DFT results

| Compound | Space group | Method | F_vib(50 K) [meV atom⁻¹] | F_vib(100 K) [meV atom⁻¹] | F_vib(200 K) [meV atom⁻¹] | F_vib(298 K) [meV atom⁻¹] | F_vib(600 K) [meV atom⁻¹] | F_vib(1000 K) [meV atom⁻¹] |
|---|---|---|---|---|---|---|---|---|
| CuMnIn4S8 | R3m | r²SCAN | 35 | 31 | 13 | -15 | -143 | -372 |
| ZnIn2Te2S2 | P1 | r2SCAN+rVV10 | 27 | 22 | -2 | -36 | -185 | -442 |
| TmOI | P4/nmm | r2SCAN+rVV10 | 41 | 36 | 16 | -14 | -145 | -377 |
| Fr2CaH4 | I4/mmm | r²SCAN | 76 | 71 | 53 | 29 | -79 | -275 |
| Sr3Mn2FeO9 | P-3m1 | r2SCAN+U | 58 | 56 | 47 | 29 | -64 | -243 |
| Zr3Fe | C2/m | r²SCAN | 25 | 21 | -1 | -34 | -179 | -431 |
| Sr2P2S6 | P2_1/c | r²SCAN | 45 | 42 | 25 | 0.0 | -119 | -333 |
| Na2AgAs | Cmcm | r²SCAN | 23 | 17 | -8 | -44 | -199 | -464 |
| Ti3AlC4 | Pm-3m | r²SCAN | 79 | 78 | 74 | 63 | -4 | -146 |
| Ba5AuI5 | C2/m | r2SCAN+rVV10 | 9 | -3 | -43 | -95 | -301 | -634 |
| Nb2Ir2GaSb | I-42d | r²SCAN | 32 | 29 | 11 | -17 | -146 | -376 |
| HgZnO2 | Pna21 | r²SCAN | 49 | 44 | 26 | -2 | -124 | -344 |
| MgAlO(PO4) | P2_1/c | r²SCAN | 95 | 95 | 89 | 77 | 11 | -128 |
| ordered Sr0.5Ca0.5CO3 | Pmc2_1 | r²SCAN | 99 | 97 | 88 | 72 | -9 | -165 |
| CaB2S4 | Pbcn | r²SCAN | 65 | 62 | 48 | 27 | -75 | -266 |
| GaSiSe | R-3m | r2SCAN+rVV10 | 41 | 37 | 21 | -5 | -126 | -345 |
| Ba4TeSeI2 | P2/m | r2SCAN+rVV10 | 14 | 5 | -29 | -74 | -259 | -564 |
| Ca9In3O2 | C2/m | r²SCAN | 30 | 25 | 4 | -27 | -167 | -412 |
| Bi2Si3O9 | P6_3/m | r²SCAN | 84 | 82 | 73 | 57 | -25 | -185 |
| LiIO3 | P63 | r²SCAN | 65 | 63 | 52 | 33 | -60 | -239 |
| Ba2BiInS5 | Cmc2_1 | r2SCAN+rVV10 | 28 | 23 | 1 | -32 | -177 | -429 |
| pyrite-type rhodium disulphide | - | r²SCAN | 41 | 39 | 26 | 3 | -108 | -314 |
| NaAgPbBr4 | Imma | r2SCAN+rVV10 | 14 | 4 | -31 | -78 | -266 | -575 |
| PtAlO4 | I4_1md | r²SCAN | 84 | 83 | 78 | 67 | 0.0 | -141 |
| CuAlF6 | R-3 | r²SCAN | 65 | 64 | 56 | 41 | -42 | -208 |
| RhPS4 | P-1 | r2SCAN+rVV10 | 51 | 48 | 35 | 14 | -92 | -289 |
| Eu2PdH4 | Pnma | r²SCAN | 89 | 85 | 71 | 49 | -48 | -229 |
| CsGa3(SeO3)2F6 | P6_3mc | r²SCAN | 61 | 58 | 46 | 26 | -72 | -258 |
| Ca3Al2Si2 | Immm | r²SCAN | 38 | 36 | 21 | -4 | -123 | -339 |
| Mg2NbN3 | C2/c | r²SCAN | 76 | 76 | 70 | 58 | -13 | -162 |
| potassium chromium(III) sulfate | P-3 | r2SCAN+U | 92 | 90 | 81 | 66 | -12 | -166 |
| InCrF4 | C2/c | r2SCAN+U | 48 | 44 | 29 | 4 | -111 | -320 |